Calculated properties

| Formula | System | Functional | Remark | O 1s BE shift vs. mean O BE of the defect-free film [eV] |
|---|---|---|---|---|
| melt-quenched amorphous InGaZnO4 (quench rate 270 K/ps) | O atom (neighbours Ga at 1.87 Å (which has 4 O), In at 2.07 Å (5 O), In at 2.14 Å (5 O); 2.31 Å from the defect) at an O vacancy holding one H (charge +1; as H on metal; the missing O was bonded to 2 In and 1 Ga; nearest metals Ga at 1.9 Å, In at 2.1 Å, In at 2.5 Å, Ga at 3.5 Å and In at 3.5 Å) | r²SCAN ΔSCF | not checked against measurements; a learned potential made the glass; without the cell's charged background, about 0.2 eV higher per unit of positive charge | 0.53 |